First-principles data

Q: What does ωB97M-V//r²SCAN+rVV10 give for the reaction SiCl2(g) + H* → SiHCl2* (insertion in a surface bond) at a surface Si atom on Si(001)-(2×1)-H surface with the in-plane lattice strained −3.0% from its unstrained value (surface cell area 2.22 nm²) (remark: not checked against measurements)?
A: The adsorption energy before reaction (negative if bound) is -0.44 eV and the reaction energy (from the separated reactants to the product) is -1.78 eV.

Task: estimate the HSE06-D3(BJ)//r²SCAN+rVV10 result for the reaction O-TaCl4* + ZnEt2 → O-TaEtCl3* + ZnEtCl (ligand swap with a co-reactant; following O-H* + TaCl5 → O-TaCl4* + HCl; the grafted Ta is bonded to one O and one OH of the surface) on α-cristobalite SiO2(101) with 4.9 single silanols per nm² (1.63 nm² cell) (remark: not checked against measurements).
Answer: adsorption energy before reaction (negative if bound) -0.71 eV, reaction energy (from the separated reactants to the separated products) -0.32 eV, reaction energy (from the separated reactants to the separated products, at the best site found) -0.41 eV, reaction energy (from the separated reactants to the adsorbed products, before desorption) -1.11 eV and desorption energy of the gaseous product 0.79 eV